First-principles data

Q: What does HSE06 on r²SCAN geometries give for Au_Si at a 60-degree perfect dislocation in silicon (Si) in No. 227 (Burgers vector 1/2⟨110⟩, line along ⟨110⟩, glide plane (111), core structure: glide set, with a 5/7 ring and its core atoms paired along the line, one defect per 15.4 Å of line) (remark: the same calculation in r2SCAN missed its lab check)?
A: The binding energy to the dislocation (positive if they attract, charge 0) is 1.74 eV, the binding energy to the dislocation (positive if they attract, charge +1) is 2.03 eV and the binding energy to the dislocation (positive if they attract, charge -1) is 1.51 eV.

Q: What does r2SCAN meta-GGA give for monoclinic HfO2 (P21/c) alloyed with Y and V at 9.38% and 9.38% of the metal sites, respectively (no applied stress, one SQS realization with cell contents Hf26Y3V3O64) (remark: not checked against measurements)?
A: The mean optical permittivity is 4.82.